Simulation summary

We ran GGA-PBEsol on Ag3BiSe4 in P-43m and found that its lowest optical-branch frequency at the BZ center (negative for an imaginary mode) is 24.48 cm⁻¹.
We ran MACE-MPA-0 (machine-learned potential) on FeCoO4 in Imm2 and found that its lowest optical-branch frequency at the BZ center (negative for an imaginary mode) is 122.3 cm⁻¹.
When Na2Ag2GeSn in P-6m2 is calculated with PBEsol+SOC, the lowest optical-branch frequency at the BZ center (negative for an imaginary mode) is 33.17 cm⁻¹.
When Ce2GaAl4Si in Amm2 is calculated with SevenNet-l3i5 (machine-learned potential) (remark: doubtful: it relaxed to a cell whose proportions differ from the given one's by over 8%), the lowest optical-branch frequency at the BZ center (negative for an imaginary mode) is 80.90 cm⁻¹.
We ran HSE06+D3 on urea (CH4N2O) and found that its lowest optical-branch frequency at the BZ center (negative for an imaginary mode) is 49.76 cm⁻¹.
We ran HSE on ZnSc2O in R-3m and found that its lowest optical-branch frequency at the BZ center (negative for an imaginary mode) is 138.7 cm⁻¹.
We ran PET-OMat-S (machine-learned potential) on Sr2AuZn in P21/m and found that its lowest optical-branch frequency at the BZ center (negative for an imaginary mode) is 42.19 cm⁻¹.
When Li2CdSiSe4 in Pmn21 is calculated with MACE-MPA-0+D3(BJ) (machine-learned potential), the lowest optical-branch frequency at the BZ center (negative for an imaginary mode) is 34.74 cm⁻¹.
We ran PET-OMAD-S (machine-learned potential) on Rb4KNaSb2 in P-6m2 and found that its lowest optical-branch frequency at the BZ center (negative for an imaginary mode) is 34.10 cm⁻¹.
We ran PET-OMat-S (machine-learned potential) on Mg4TaAg5 in P4/mmm and found that its lowest optical-branch frequency at the BZ center (negative for an imaginary mode) is 43.55 cm⁻¹.
We ran PET-OMat-S (machine-learned potential) on Mg2Zn2S2TeSe in Pm and found that its lowest optical-branch frequency at the BZ center (negative for an imaginary mode) is 45.06 cm⁻¹.
We ran GGA-PBEsol on FeIrMnGa in F-43m and found that its lowest optical-branch frequency at the BZ center (negative for an imaginary mode) is 168.8 cm⁻¹.